Calculated properties

* monoclinic ZrO₂ in P2₁/c, no. 14, substitutional N impurity at the O site neighboring a substitutional La impurity at the Zr site, charge 0, on the O site with 4 Zr at 2.15 to 2.27 Å: DFT (r2SCAN) (remark: such values missed their lab check) initial-state O 1s BE shift vs. pristine bulk (one atom at 2.4 Å from the defect center, lower-valued of 2 distinct environments there) -0.21 eV, O 1s BE(defective) − BE(pristine), initial state only, single atom, higher-valued of 2 kinds of site at 2.4 Å from the defect centre -0.05 eV, ΔEB(O 1s) w.r.t. perfect bulk (initial-state approx., 1 atom, 2.7 Å from defect center) 1.98 eV, ΔEB(O 1s) w.r.t. perfect bulk (initial-state approx., 1 atom, 2.9 Å from defect center) -0.27 eV, ΔEB(O 1s) w.r.t. perfect bulk (initial-state approx., 1 atom, 3.0 Å from defect center) -0.28 eV, ΔEB(O 1s) w.r.t. perfect bulk (initial-state approx., 1 atom, 3.1 Å from defect center) -0.01 eV